First-principles data

Compound	Symmetry	Theory	Remark	Mixing energy relative to LaAlSe₂ and LaAlS₂ in the Pmn21 structure [meV atom⁻¹]
La2Al2Se3S	Pm	PBEsol	doubtful: the cell and its end members may not have kept one structure	7.890